HSEsol run on In4NSb3 (Pmm2) finished: DOS within ~0.4 eV of EF = 0.094 states/eV per atom
MS0 run on Ca2MgAu (Cmmm) finished: DOS within ~0.4 eV of EF = 0.682 states/eV per atom
HSE06 run on Sc2TiZnN (P4/mmm) finished: DOS within ~0.4 eV of EF = 0.348 states/eV per atom
HSE06 run on Ba10LaMg (I4/mmm) (remark: doubtful: it relaxed to a cell whose proportions differ from the given one's by over 8%) finished: DOS within ~0.4 eV of EF = 1.282 states/eV per atom
SCAN run on TiW2N3 (R32) finished: DOS within ~0.4 eV of EF = 0.321 states/eV per atom
PBEsol run on Ir3SnPb2 (R32) finished: DOS within ~0.4 eV of EF = 0.538 states/eV per atom, polycrystalline shear modulus in the Voigt-Reuss-Hill approximation = 53.03 GPa, Hill Young's modulus EH = 142.6 GPa, highest phonon frequency at q = 0 for the cell used in the calculation = 186.6 cm⁻¹, mixing energy relative to IrSn and IrPb in the P63/mmc structure = 2.455 meV/atom, Poisson's ratio (Hill) = 0.345
PBEsol run on Mg3Pd6Ag2Au (C2/m), +1.6% biaxial strain in the (001) plane finished: DOS within ~0.4 eV of EF = 0.421 states/eV per atom, energy relative to the unstrained structure = 6.025 meV/atom, half-trace of the in-plane stress tensor (compression negative) = 3.783 GPa
r2SCAN run on SrNiRuSi2 (F222) finished: DOS within ~0.4 eV of EF = 0.387 states/eV per atom, highest phonon frequency at q = 0 for the cell used in the calculation = 420.9 cm⁻¹
r2SCAN run on Al4N2PAs (I-42m) finished: DOS within ~0.4 eV of EF = 0.138 states/eV per atom, highest phonon frequency at q = 0 for the cell used in the calculation = 543.5 cm⁻¹
r²SCAN+rVV10 run on CaMnRhAsP (Imm2) finished: DOS within ~0.4 eV of EF = 0.480 states/eV per atom, mixing energy relative to CaMnRhP2 and CaMnRhAs2 in the I-4m2 structure = -2.671 meV/atom
LDA run on paramontroseite VO2 (Pnma), under biaxial strain of +2% in the (001) plane, other dimensions fixed finished: DOS within ~0.4 eV of EF = 0.591 states/eV per atom, spin polarization near the Fermi level = 89.71 %, maximum site-projected spin moment = 1.140 Bohr magnetons
LDA run on Mn2Fe2N (P4/mmm) finished: DOS within ~0.4 eV of EF = 1.367 states/eV per atom, spin polarization near the Fermi level = -8.18 %, maximum site-projected spin moment = 2.883 Bohr magnetons